## YScN2(010) slab (space group #12), 5.0 Å thick film
HSE03 results
calculated band gap: 0.41 eV

## CoPdAu2Sn4(010) slab (space group #12), 4.1 Å thick film
r2SCAN results
mean distance to the nearest neighbour: 2.568 Å
distance between the film's outermost nuclei: 3.208 Å
shortest distance between two atoms: 2.491 Å

## Mn4Co3Ni(110) slab (space group #123), 8.0 Å thick film
r2SCAN results
surface energy: 2.35 J/m²

## Mg2La2Sb2N(001) slab (space group #139), 8.0 Å thick film
r2SCAN results
surface energy: 0.44 J/m²

## Cr3Si-type Mo3Al, Si at the Al position, 1 in every 8 substituted
r2SCAN results
lattice constant a: 4.939 Å
mean distance from the doped site to its 12 nearest neighbours: 2.743 Å
change in volume per atom: -0.442 %

## RuCoSi2 (space group #4)
PBEsol results
calculated band gap: 0.00 eV

## NaCrSe2 (space group R3m), Cl substituting for Se (site 2 of 2), 1 in 14
DD-r2SCANH results
calculated widest gap near the Fermi level: 0.956 eV
calculated gap between filled and empty levels: 0.277 eV
net spin moment of the cell: 22 μB
largest spin moment on one atom: 3.449 μB

## Nb4ReMo (space group #10)
r2SCAN results
lattice constant a: 4.552 Å
lattice constant b: 4.555 Å
lattice constant c: 5.400 Å
density: 10.69 g/cm³
mean distance to the nearest neighbour: 2.767 Å
mean distance from Re to its 8 nearest neighbours: 2.768 Å

## Sn6AsTe3S2 (space group #12)
HSE06 results
calculated band gap: 0.00 eV

## Ti2Ir3Rh3 (space group #187), neutral Ti monovacancy (site 1 of 2), 24-atom cell, μi = μi(pure element)
PET-OMAD-S (machine-learned potential) results
formation energy: 4.94 eV

## Sn3Ge3Si2 (space group #160)
r2SCAN results
lattice constant a: 4.192 Å
lattice constant c: 41.76 Å

## CsHg2GaTe4(001) slab (space group #23), 4.7 Å thick film
HSE06 results
surface energy: 0.08 J/m²